DFT results

Crystal & Symmetry & System & Theory & Remark & Result \\
\hline
amorphous InGaZnO_x (In/Ga/Zn molar ratio 1/3/6) & - & Ga atom (bonded to 4 O; to 5 O without the defect; 2.38 Å from the defect) at an O vacancy (charge 0; the missing O was bonded to 1 In, 1 Ga and 2 Zn; nearest metals Zn at 1.6 Å, Zn at 1.7 Å, In at 2.2 Å, Ga at 2.4 Å and Zn at 2.8 Å) & DFT-r2SCAN & not checked against measurements; a learned potential made the glass; with the core hole its sign may differ & Ga 1s XPS binding energy shift (initial-state approximation) referenced to the mean of all Ga sites in the defect-free film 0.20 eV; Ga 1s binding energy shift without final-state effects, relative to the same atom in the absence of the defect 0.27 eV \\
beta-Ga2O3 & C2/m & W on Ga's site, octahedral Ga site, charge +2, 1 unpaired electron, no free-carrier scattering, 1e20 defects/cm³, averaged over directions & r2SCAN + T-matrix and Boltzmann transport & this method missed its lab check on dopants that give free carriers; the defect's scattering is probably a little low; leaves out scattering by the defect's spin or reorientation & phonon thermal conductivity at 300 K with defect-induced force-constant changes but no mass difference 16.2 W/(m·K) \\